According to rev-vdW-DF2, the band of the Si-O stretch of OH bonded to Hf and Si (one mode per cell) at the reacting site after the step O-H* + HfCl4 → O-HfCl3* + HCl on (0001) surface of α-quartz SiO2 bearing 9.7 geminal silanols per nm² (1.4 nm² surface cell) (remark: not checked against measurements; the product may have lower forms; less sure, as it couples to atoms that were held) has a surface-normal component of the infrared intensity per cell of 40 km/mol.